{"compound": "HfGe contact on SiGe(110)", "method": "r2SCAN with HSE06 band edges", "n-type Schottky barrier height [eV]": 0.750, "p-type Schottky barrier height [eV]": 0.285}
{"compound": "Rb2PaF7(001) (C2/c)/ScTaO4(11-1) (P2/c)", "method": "r2SCAN+rVV10 with HSE06 band edges", "VBM of Rb2PaF7 relative to ScTaO4 [eV]": -2.02, "CBM of Rb2PaF7 relative to ScTaO4 [eV]": -1.89}
{"compound": "Ca3AsN(110) (Pnma) grown on GaGeTe(0001) (R-3m)", "method": "r2SCAN+rVV10", "work of separation [J m-2]": 0.395, "smallest cross-interface atomic separation [Å]": 3.25, "interfacial dipole energy [eV]": -1.39}
{"compound": "Na(110) (Im-3m) grown on LaZn(110) (Pm-3m), fit 2", "method": "r2SCAN+rVV10", "work of separation [J m-2]": 0.777, "smallest cross-interface atomic separation [Å]": 3.26, "ΔΦ (Na relative to LaZn) [eV]": -0.386}
{"compound": "Hf(10-10) (P6_3/mmc) grown on AlGaN2(010) (Pmc2_1) [wurtzite (10-10)]", "method": "r2SCAN+rVV10", "remark": "this method failed a lab check: work of separation", "work of separation [J m-2]": 4.30}
{"compound": "Ta2O5(100) (C2/c)/AlF3(0001) (R-3c)", "method": "r2SCAN+rVV10 with HSE06 band edges", "VBM of Ta2O5 relative to AlF3 [eV]": 3.67, "CBM of Ta2O5 relative to AlF3 [eV]": -2.39}
{"compound": "Pd(111) bonded to PbF2(111)", "method": "r2SCAN+rVV10", "interface distance d_int [Å]": 2.29}
{"compound": "Gd2Sn2O7(110) (Fd-3m) grown on NbFeSb(110) (F-43m)", "method": "r2SCAN+rVV10", "work of separation [J m-2]": 1.36, "smallest cross-interface atomic separation [Å]": 1.93, "interfacial dipole energy [eV]": -0.582}